Compound & Symmetry & Case & Functional & Remark & Result \\
\hline
β-silicon nitride & - & Si-on-N antisite (Si_N), charge +2, spin 1/2, on the N site with 3 Si at a mean 1.73 Å, about C1 symmetry, nucleus: N with 3 Si at 1.71 to 1.74 Å, 2.97 Å from the atom with the most spin & r²SCAN on HSE06 geometries & in a test radical the isotropic part was over 25% off the all-electron value & isotropic ¹⁴N hyperfine coupling a 14.0 MHz; axial ¹⁴N hyperfine coupling b (A∥ = a + 2b) 4.16 MHz \\
wurtzite aluminum nitride & P6₃mc, #186 & N-site Si (Si_N), charge +1, spin 1, about Cs symmetry, nucleus: N with 4 Al at 1.88 to 1.91 Å, 3.25 Å from the atom with the most spin & PBEsol on HSE06 geometries & - & isotropic ¹⁴N hyperfine coupling a 3.17 MHz; axial ¹⁴N hyperfine coupling b (A∥ = a + 2b) 1.17 MHz; quadrupole coupling eQVzz/h of ¹⁴N 0.31 MHz; net spin on the atom (in its Voronoi cell) 0.047 electrons \\
wurtzite gallium(III) nitride & P6₃mc, #186 & N-site P (P_N), charge +1, spin 1/2, about C1 symmetry, nucleus: N with 4 Ga at 1.93 to 1.97 Å, 3.2 Å from the atom with the most spin & HSE06 & - & isotropic ¹⁴N hyperfine coupling a 6.67 MHz; axial ¹⁴N hyperfine coupling b (A∥ = a + 2b) 4.88 MHz; net spin on the atom (in its Voronoi cell) 0.092 electrons; net s spin on the atom (in its PAW sphere) 0.004 electrons; net p spin on the atom (in its PAW sphere) 0.067 electrons \\